Calculated properties

| Compound | Symmetry | Case | Functional | Result |
|---|---|---|---|---|
| Cd₂HgS₃ | #36 | - | PBEsol | calculated smallest direct gap 0.537 eV |
| PtPdAg₁₄ | #38 | point defect V_Ag⁰ (site 4 of 7), 32-atom supercell | r²SCAN | mean outward relaxation of the nearest neighbours around the defect -0.030 angstrom; maximum atomic displacement in the host lattice 0.070 angstrom |
| Sr2AuCu | P21/m | - | WC | density of states N(E) averaged over approximately EF ± 0.4 eV 0.504 states/eV per atom |
| A15 Ti₃Ir | #223 | point defect Mo_Ir, on 1 of 8 sublattice sites | r²SCAN | density of states N(E) averaged over approximately EF ± 0.4 eV 1.285 states/eV per atom |
| SnGeBi4Te8 | P2/m | - | rVV10 | ΔHf -0.2 eV/atom |
| Co₃Ni | #221 | - | LDA | density of states N(E) averaged over approximately EF ± 0.2 eV 1.122 states/eV per atom; spin polarisation in the vicinity of the Fermi level -69.58 %; highest spin magnetic moment among all atomic sites 1.587 μ_B |
| BeZnS₂(010) surface | #8 | thickness t = 5.4 Å | BEEF-vdW | VBM depth below vacuum 6.6 eV |
| Al₃InPAsSb₂ | #38 | - | r2SCAN+rVV10 | me* 0.20 m₀ |
| thallium astatide(001) surface | #225 | thickness t = 3.5 Å | LDA | VBM depth below vacuum 5.4 eV |
| calcium metagermanate perovskite | #62 | point defect B_Ge, on 1 of 8 sublattice sites | r2SCAN+D3(BJ)-ATM | net spin magnetization integrated over the cell 1 μ_B; highest spin magnetic moment among all atomic sites 0.432 μ_B |
| Sc₄ZrN₄ | #87 | point defect V_Sc⁰, vs. pure elements, 36 atoms/cell | PET-OMat-S (machine-learned potential) | formation energy E_f 4.0 eV |
| In₄GaP₄As | #44 | - | HSE06 | calculated band gap Eg 1.2 eV |